First-principles data

| crystal | space group | functional | remark | result |
|---|---|---|---|---|
| tetragonal LiIn3As2Te2 | #115 | optB86b-vdW | - | effective mass of electrons 0.04 m_0 |
| tetragonal Cs2AgCl7 | #139 | AM05 | - | effective mass of electrons 0.52 m_0 |
| Ag2Al2SSe3 | C2 | LDA | - | minimum optical phonon frequency ω_min at the Γ point (imaginary modes negative) 35.28 cm⁻¹ |
| MgAl | P4/mmm | BEEF-vdW | without LO-TO splitting | maximum zone-center phonon frequency (no LO-TO splitting) 280 cm⁻¹ |